{"formula": "MnFeNi₄Pd₂", "sg": "P4̄m2", "xc": "PBE", "volume [Å³/atom]": 13}
{"formula": "GeBi2Sb2Te7", "sg": "P-3m1", "xc": "rev-vdW-DF2", "volume [Å³/atom]": 32}
{"formula": "AlGa₂N₃", "sg": "Cc", "case": "-1.5% axial strain in the [100] direction", "xc": "TASK", "mean electron effective mass [m_e]": 0.25}
{"formula": "CoRu₂Ni", "sg": "P6̄m2", "xc": "WC", "net magnetic moment [μB/atom]": 0.0}
{"formula": "InGa₅N₆", "sg": "P3m1", "xc": "vdW-DF", "volume [Å³/atom]": 13}
{"formula": "AlInGa₂O₆", "sg": "P3̄m1", "xc": "PBE", "formation energy [eV/atom]": -1.9}
{"formula": "Cu₂O", "sg": "Pn3̄m", "case": "under 6 GPa", "xc": "r2SCAN", "lattice constant a [Å]": 4.198, "density [g/cm³]": 6.423, "mean distance to the nearest neighbour [Å]": 1.818, "shortest distance from Cu to its first shell of neighbours [Å]": 1.818, "longest distance from Cu to its first shell of neighbours [Å]": 1.818, "change in volume [%]": -4.149, "experiment": "Cu2O (cubic, Pn-3m) at ambient pressure: a = 4.26 Å, density = 6 g/cm³ (298 K)"}
{"formula": "fluorite-type CoSi₂", "case": "-4.5% equibiaxial strain in (001)", "xc": "WC", "density of states within about 0.2 eV of the Fermi level [states/eV per atom]": 0.348, "mean Fermi velocity [10⁵ m/s]": 6.975}
{"formula": "Mg₃Zn₂O₅", "sg": "C2/m", "case": "+1.5% axial strain in the [001] direction", "xc": "PBEsol", "lattice constant a [Å]": 9.954, "lattice constant b [Å]": 2.988, "lattice constant c [Å]": 7.438, "density [g/cm³]": 4.915, "mean distance to the nearest neighbour [Å]": 2.111, "shortest distance from O to its first shell of neighbours [Å]": 2.094}
{"formula": "GeBiSbTe₄", "case": "2D form, biaxially strained in plane by +1%", "xc": "HSE06@PBE", "remark": "doubtful", "electron affinity [eV]": 4.7}
{"formula": "MnCoPd₃Ni₃", "sg": "P4mm", "case": "-1% axial strain in the [001] direction", "xc": "PBE", "volume [Å³/atom]": 13}
{"formula": "CuTe₂Cl", "case": "2D form, biaxially strained in plane by +3.6%", "xc": "HSE06+D3(BJ)", "calculated smallest direct gap [eV]": 2.164}